Computed values

GGA-PBEsol gives Cr at the [-111] Σ13 (431) symmetric tilt grain boundary in bcc Mo (area per solute atom of 1.01 nm²) (remark: the same calculation in r2SCAN missed its lab check) a min E_seg vs. substitutional solute in bulk Mo (E_seg < 0: segregation favored) of -0.52 eV.